With PBEsol (partly with r2SCAN force constants) + T-matrix and Boltzmann transport, we obtain for interstitial Si in zinc-blende BP (F-43m) (neutral, 1e20 defects/cm³) (remark: the same calculation in r2SCAN missed its lab check; from a small supercell, whose images affect the defect strongly) a lattice thermal conductivity (LTC) at T = 200 K of 288 W/mK, a lattice thermal conductivity (LTC) at T = 400 K of 129 W/mK and a lattice thermal conductivity (LTC) at T = 600 K of 90.3 W/mK.

With r²SCAN, we obtain for the V_Al–Cl complex in AlSc (Pm-3m, No. 221) (Cl coordination: 1 Al + 4 Sc, incl. E<sub>f</sub> of the Al vacancy, μ_Cl from Cl<sub>2</sub>(g), μ_Al from elemental Al) (remark: not checked against measurements) an E<sub>sol</sub> (no ZPE) of 0.19 eV and a zero-point-corrected energy of solution ΔE<sub>sol</sub> of 0.22 eV.

With r²SCAN, we obtain for a Zn atom (bonded to 4 O; 2.72 Å from the defect) at an O vacancy holding one H (charge -1; as H on metal; the missing O was bonded to 1 In, 1 Ga and 1 Zn; nearest metals Ga at 1.8 Å, Zn at 2.1 Å, In at 2.3 Å, Zn at 2.9 Å and Zn at 3.2 Å) in low-density a-InGaZnO<sub>4</sub> (ρ = 5.24 g/cm³) (remark: not checked against measurements; a learned potential made the glass; it may ionize in a larger cell; metals trap two of the electrons, and in HSE06 such forms are almost never as stable as charge +1; without the cell's charged background, about 0.2 eV higher per unit of positive charge; with the core hole its sign may differ) a ΔE<sub>B</sub>(Zn 1s, initial state) with respect to the pristine-film Zn average of 0.42 eV and an initial-state ΔBE(Zn 1s) vs. the same atom without the defect of 0.16 eV.

Calculations on the ligand transfer F* + NbCl5 → Cl* + NbFCl4, which hands Cl to a top Zn atom (originally bonded to 4 F and 1 O) on fluorine-passivated wurtzite ZnO(10-10) with 11.9 fluorine atoms per nm² (1.34 nm² slab cell) with r2SCAN+rVV10 (remark: the surface is metastable, as it has a lower form) yield a zero-point energy correction to the transition-state energy, relative to the separated reactants of 0.02 eV and a ZPVE correction to ΔE<sub>rxn</sub> (separated products relative to separated reactants) of 0.00 eV.

With optB88-vdW//rev-vdW-DF2, we obtain for the loss of one F atom from adsorbed SiF<sub>3</sub> to the Mo(111) surface, leaving SiF<sub>2</sub>* and F* (remark: not checked against measurements) a surface reaction energy ΔE, each adsorbate in its own cell of -0.01 eV.

Calculations on an Sc atom inserted into amorphous Si<sub>3</sub>N<sub>4</sub> (charge state 0, averaged over the lowest-energy site in each cell) with r²SCAN (remark: a learned potential made the glass; the guest binds to a flaw of the glass in some cells; charge or spin leaves the guest in some cells) yield a net Bader charge of Sc of 1.77 e and a total magnetisation of 1 Bohr magnetons.

Calculations on the reaction [C2H5O]* + Mo(CO)6 → [C2H5O]Mo(CO)5* + CO at a full inhibitor layer of ethanol (bound by EtOH + OH* → C2H5O* + H2O; 5.4 per nm²) on OH-terminated amorphous Al<sub>2</sub>O<sub>3</sub> (7.2 OH nm⁻²) (1.11 nm² supercell, gas pressure 10 Pa) with transition-state theory on ωB97M-V//r2SCAN+rVV10 (remark: not checked against measurements; one patch of a glass that a learned potential made; the slab has a lower form; with estimated vibrations) yield a log10 of the net turnover frequency in s⁻¹ at 150 °C, neglecting competing reactions of -12.3, a log10 of the net turnover frequency in s⁻¹ at 250 °C, neglecting competing reactions of -10.0 and a log10 of the net turnover frequency in s⁻¹ at 350 °C, neglecting competing reactions of -8.4.

Calculations on an O atom (neighbours Ga at 1.87 Å (which has 4 O), Zn at 1.91 Å (3 O), Zn at 2.07 Å (4 O), Zn at 2.10 Å (4 O); 2.84 Å from the defect) at an O vacancy (charge +2; the missing O was bonded to 4 Zn; nearest metals Zn at 1.9 Å, Zn at 2.4 Å, Zn at 2.7 Å, Zn at 2.8 Å and Ga at 3.1 Å) in non-crystalline Ga-Zn oxide of metal composition Ga:Zn = 1:5 with r²SCAN (remark: not checked against measurements; a learned potential made the glass; includes a lasting rearrangement of the glass; without the cell's charged background, about 0.2 eV higher per unit of positive charge; with the core hole its sign may differ) yield a ΔE<sub>B</sub>(O 1s, initial state) with respect to the pristine-film O average of 0.63 eV and an initial-state ΔBE(O 1s) vs. the same atom without the defect of 0.87 eV.